DFT results

We ran DFT (r2SCAN) on Au2CuSn in R3m and found that its density of states within about 0.4 eV of the Fermi level is 0.314 states/eV per atom.
We ran r2SCAN+rVV10 on the (001) surface of TlMnCl3 in Pnma (21.7 Å film) and found that its net moment is 1.00 μB/atom.
When RuFeHfSr3O9 in No. 156 is calculated with DFT-LDA, the net moment is 0.27 μB/atom.
We ran WC on ZnAgPS2O2 in No. 5 and found that its hole mass (harmonic mean over directions) is 0.820 m_e, its shear modulus (Hill average) is 14.12 GPa, its Young's modulus (Hill average) is 38.50 GPa, its highest zone-centre vibration of the computed cell is 981.5 cm⁻¹, its energy of mixing from AgZnPO4 and AgZnPS4 in the I-4 structure is 12.75 meV/atom and its Poisson's ratio (Hill average) is 0.364.
We ran DFT (r2SCAN) on the (001) surface of IrBiSe in P213 (12.6 Å film) and found that its calculated smallest direct gap is 0.460 eV.
When a (110) slab of CdCu2SiS2Te2 in No. 42 (14.4-Å-thick slab) is calculated with hybrid DFT (HSE06), the surface energy is 0.35 J/m2.
When the (010) surface of AgInTe2 in Pna21 (4.5 Å film) is calculated with hybrid DFT (HSE06), the calculated band gap is 2.51 eV. In experiments on bulk AgInTe2 (I-42d), the band gap is 0.93 eV.
We ran DFT (PBEsol) on Sr2ZnPBi in No. 11 and found that its shear modulus (Hill average) is 19.36 GPa, its Young's modulus (Hill average) is 48.91 GPa, its Poisson's ratio (Hill average) is 0.263, its longitudinal speed of sound in a polycrystal is 3.362 km/s and its transverse speed of sound in a polycrystal is 1.906 km/s.
We ran DFT (PBEsol) on a thin (100)-oriented layer of chromium boride CrB (ca. 9 Å thick) and found that its lattice constant a is 2.894 Å, its lattice constant b is 7.773 Å, its mean distance to the nearest neighbour is 1.931 Å and its height between the outermost atoms is 7.214 Å.
We ran GW (G₀W₀@r2SCAN) on Ru substituting for V in B-V2O5 in C2/c (1 in 8) and found that its calculated widest gap near the Fermi level is 1.407 eV and its calculated gap between filled and empty levels is 1.407 eV. Measurements on undoped V2O5 (orthorhombic, Pmmn) find an optical gap of 2.2 eV (single crystal, optical absorption edge).
We ran MS0 on the zirconium tantalum molybdenum sulfide ZrTaMo2S8 in No. 187 and found that its density of states within about 0.4 eV of the Fermi level is 0.280 states/eV per atom.
When the (001) surface of ScAgSe2 in P212121 (19.6 Å film) is calculated with HSE12s, the calculated smallest direct gap is 1.861 eV.
We ran DFT (r2SCAN) on the point defect V_Ga^{0} (site 8 of 8) in Ga8In2P5Sb5 in No. 8 (40-atom supercell, elemental reference states) and found that its defect formation energy is 1.69 eV.
When the point defect Te_Y^{0} (site 2 of 2) in ZnY6Te3S2 in No. 12 (36-atom supercell) is calculated with r2SCAN+rVV10+SOC, the density of states within about 0.4 eV of the Fermi level is 0.368 states/eV per atom.
We ran hybrid DFT (HSE06) on the point defect Ni_Pd (site 1 of 2) in D022 InPd3 (1-in-24 replacement) and found that its density of states within about 0.4 eV of the Fermi level is 0.315 states/eV per atom.
We ran optB88-vdW on the titanium niobium telluride Ti2NbTe6 in No. 12 and found that its density of states within about 0.4 eV of the Fermi level is 0.609 states/eV per atom.